Calculated properties

The recoil ejection of NH from the surface of a-Si3N4 with F and NH (rearranged structure) (8.585 eV of recoil energy imparted along the outward normal to the entire NH moiety, attached via 2 N–Si bonds with its N lying 0.68 Å beneath the topmost atom, 1.16 nm² simulation cell, 0 K, single run) was studied in r2SCAN molecular dynamics (remark: a learned potential made the glass), where its NH displacement along the outward normal at t = 5.41 fs equals 0.53 Å, its NH displacement along the outward normal at t = 12.38 fs equals 1.03 Å, its NH displacement along the outward normal at t = 25.77 fs equals 1.54 Å, its NH displacement along the outward normal at t = 45.09 fs equals 2.02 Å, its NH displacement along the outward normal at t = 74.13 fs equals 2.52 Å and its NH displacement along the outward normal at t = 109.61 fs equals 3.01 Å.